Simulation summary

We ran r2SCAN on Si_Ga–Zn_Ga in beta-gallia (charge +1, at a 4-fold site of Ga, C1 symmetry, local vibrational mode: the 4th highest of 4, mostly of atoms other than the defect's Si) (remark: may lie within the host's longitudinal optical band) and found that its normalized kinetic energy distribution (KED) weight in the mode for a neighboring O atom 1.67 Å away from the defect's Si is 0.43, its normalized kinetic energy distribution (KED) weight in the mode for a neighboring O atom 1.65 Å away from the defect's Si is 0.20, its normalized kinetic energy distribution (KED) weight in the mode for a neighboring O atom 1.66 Å away from the defect's Si is 0.10, its fraction of the mode's kinetic energy localized on the defect's Si atom is 0.07 and its normalized kinetic energy distribution (KED) weight in the mode for a neighboring O atom 1.62 Å away from the defect's Si is 0.07.
When W_Hf–O_i in HZO in Pc (polar orthorhombic phase, Hf and Zr in alternate (001) planes, charge 0, at a 3-fold site of O, C1 symmetry, local vibrational mode: the highest of 2, mainly a stretch of W-O) is calculated with r2SCAN, the fraction of the mode's kinetic energy localized on the defect's O atom is 0.35, the mode kinetic energy fraction on O at 2.44 Å from the defect's O is 0.18, the mode kinetic energy fraction on O at 2.28 Å from the defect's O is 0.17, the squared amplitude of the normalized mass-weighted eigenvector on an O atom close to the defect is 0.06, the mode kinetic energy fraction on O at 2.72 Å from the defect's O is 0.05 and the mode kinetic energy fraction on O at 2.54 Å from the defect's O is 0.02.
We ran r2SCAN on Si_C–Ti_Si in 4H-silicon carbide in P6_3mc (4H polytype, charge +3, Cs symmetry, local vibrational mode: the 2nd highest of 6, mostly of atoms other than the defect's Si, in a phonon gap) (remark: the ground state's spin is unsure) and found that its mode KE fraction on one C (1.87 Å from defect Si) is 0.23, its mode KE fraction on one C (1.88 Å from defect Si) is 0.19, its fractional contribution of a nearby carbon atom to the kinetic energy of the mode (greater of 2 such contributions) is 0.07, its mode KE fraction on one C (1.81 Å from defect Si) is 0.04 and its normalised kinetic energy distribution (KED) weight of the C atom contributing less to the mode out of 2 nearby is 0.03.
When F_i–F_i in gallium(III) nitride (charge -1, Cs symmetry, local vibrational mode: the 3rd highest of 4 found about its light atoms, shared by the defect's F and F, in a phonon gap) is calculated with r2SCAN, the mode kinetic energy fraction on the defect F with the longer nearest-neighbor F–Ga distance is 0.41, the mode kinetic energy fraction on the defect F with the shorter nearest-neighbor F–Ga distance is 0.32, the mode KE fraction on one Ga (1.92 Å from defect F) is 0.03 and the displacement angle θ from the c axis (defect F with the longer nearest-Ga distance) is 32 deg.